[rev-vdW-DF2] unpassivated Si(100) reconstructed into asymmetric dimers with p(2×2) periodicity, band of the C-C stretch of CH3 bonded to C (one mode per cell) at the reacting site after the step Hf(NEtMe)4 → Hf(NEtMe)3* + NEtMe*, cell covering 1.2 square nanometres (remark: the product may have lower forms): harmonic frequency = 1024 1/cm